Simulation summary

Calculations on Ag3VSe2S2 in Cmm2 with r2SCAN + SOC yield a valence spin splitting of 9 meV, a valence spin splitting coefficient α of 0.22 eV Å and a conduction spin splitting of 0.00 meV.
With r2SCAN+rVV10, we obtain for CaSb2 in P21/m an elastic constant (C44) of 31.2 GPa, an elastic constant (C55) of 18.0 GPa, an elastic constant (C66) of 33.4 GPa, an elastic constant (C15) of 7.4 GPa, an elastic constant (C25) of -6.1 GPa and an elastic constant (C35) of 3.7 GPa.
Calculations on YBi3Cr4O12 in Pm with r2SCAN+U yield a shear modulus of 91.9 GPa, a Young's modulus of 238 GPa, a Poisson ratio of 0.30, a density of 8.06 g/cm³, a hydrostatic bulk modulus of 194 GPa and a universal anisotropy index of 0.14.
With r2SCAN, we obtain for V6GaAl in Amm2 a nearest neighbours (V–V) of 2.56 Å, a nearest neighbours (V–Al) of 2.57 Å and a nearest neighbours (V–Ga) of 2.58 Å.